Simulation summary

When Sc6PtP2Se3 in No. 12 is calculated with r²SCAN, the plasma frequency is 2.70 eV, the rms Fermi velocity is 3.34 ×10⁵ m/s, the resistivity times mean free path is 24.3 ×10⁻¹⁶ Ω m², the lowest plasma frequency is 2.13 eV, the highest plasma frequency is 3.01 eV and the resistivity times mean free path along best axis is 21.2 ×10⁻¹⁶ Ω m².

We ran r²SCAN on Y2Pt in No. 12 and found that its plasma frequency is 2.50 eV, its rms Fermi velocity is 3.12 ×10⁵ m/s, its resistivity times mean free path is 26.3 ×10⁻¹⁶ Ω m², its lowest plasma frequency is 1.61 eV, its highest plasma frequency is 3.16 eV and its resistivity times mean free path along best axis is 16.4 ×10⁻¹⁶ Ω m².

When ZrFe3 in No. 194 is calculated with r²SCAN, the plasma frequency is 2.95 eV, the rms Fermi velocity is 3.08 ×10⁵ m/s, the resistivity times mean free path is 18.6 ×10⁻¹⁶ Ω m², the lowest plasma frequency is 2.92 eV, the highest plasma frequency is 2.96 eV and the resistivity times mean free path along best axis is 18.2 ×10⁻¹⁶ Ω m².

When Ni6CuZn5 in No. 71 is calculated with r²SCAN, the plasma frequency is 5.39 eV, the rms Fermi velocity is 6.70 ×10⁵ m/s, the resistivity times mean free path is 11.7 ×10⁻¹⁶ Ω m², the lowest plasma frequency is 4.51 eV, the highest plasma frequency is 6.64 eV and the resistivity times mean free path along best axis is 7.80 ×10⁻¹⁶ Ω m².